Computed values

With DFT (PBEsol), we obtain for ZrCu2In (Fm-3m) a formation energy of -0.3 eV/atom.